DFT results

compound  symmetry  theory  calculated band gap Eg [eV]
ordered Sn0.75Ge0.25O  Pm, No. 6  SOGGA  1.31